Computed values

crystal; system; theory; remark; result
reaction Co(tmeda)Cl2* → Co(tmeda)Cl* + Cl* on Si-terminated CoSi2(111) precovered with 6.1 Co per nm²; 1.49 nm² cell, tmeda: tetramethylethylenediamine; optB88-vdW//rev-vdW-DF2; "the same calculation in rev-vdW-DF2 missed its lab check on clean surfaces' barriers; an adsorbed state may be short-lived; the saddle has no imaginary mode on a rigid slab"; intrinsic activation energy of the surface step, from the adsorbed reactant 0.01 eV
AlCl₃* → AlCl₂* + Cl* on θ-CuAl₂(101) (Al/Cu-terminated); -; optB88-vdW//rev-vdW-DF2; the same calculation in rev-vdW-DF2 missed its lab check; "intrinsic activation energy of the surface step, from the adsorbed reactant 0.06 eV; Ea,app (from the gas-phase reactant) -1.55 eV"
bond-breaking step MoF₅* → MoF₄* + fluorine adatom on molybdenum (110) with a preadsorbed CO density of 10.7 nm⁻²; 1.12 nm² cell; optB88-vdW//rev-vdW-DF2; the same calculation in rev-vdW-DF2 missed its lab check on clean surfaces' barriers; intrinsic activation energy of the surface step, from the adsorbed reactant 0.21 eV
reaction Ni(EtCp)* → Ni* + (EtCp)* on Al-terminated NiAl(100); -; optB88-vdW//rev-vdW-DF2; the same calculation in rev-vdW-DF2 missed its lab check; intrinsic activation energy of the surface step, from the adsorbed reactant 1.18 eV
the reaction H2* → 2 H* on Ir(211) precovered with 2.2 (MeCp) per nm²; 1.82 nm² cell; rev-vdW-DF2; "this method missed its lab check on clean surfaces' barriers; it may split as it lands; the barrier may be too high, as the path starts above the reactants' lowest state; the saddle is mainly another motion than the bond's breaking"; intrinsic activation energy of the surface step, from the adsorbed reactant 0.51 eV
the reaction Ti(N(CH3)2)4* → Ti(CH3NCH2)(N(CH3)2)3* + H* on Si-terminated C54-TiSi2(111) precovered with 5.5 I per nm²; 1.82 nm² cell; rev-vdW-DF2; "this method missed its lab check on clean surfaces' barriers; the barrier may be too high, as the path starts above the reactants' lowest state"; intrinsic activation energy of the surface step, from the adsorbed reactant 0.76 eV
the reaction Ru(cymene)(tmm)* → Ru(cymene)* + tmm* on Ru(0001) precovered with 5.0 H per nm²; 1.59 nm² cell, cymene: p-cymene, tmm: trimethylenemethane; RPBE//rev-vdW-DF2; "the search may have missed a lower arrangement of the layer; DFT didn't follow the whole path; the reactant is unbound in this method, so this means little"; intrinsic activation energy of the surface step, from the adsorbed reactant 0.41 eV
Rh(CH₂CHCH₂)(CO)₂* → Rh(CO)₂* + CH₂CHCH₂* on Rh(111) precovered with 7.9 O atoms/nm²; 1.01 nm² cell; RPBE//rev-vdW-DF2; "the layer rearranges into a higher form than its reference, and a lower one may exist; the search may have missed a lower arrangement of the layer; DFT didn't follow the whole path"; "intrinsic activation energy of the surface step, from the adsorbed reactant 2.27 eV; Ea,app (from the gas-phase reactant) 2.21 eV; transition-state energy relative to that on the clean surface, both referenced to the gas phase 2.91 eV"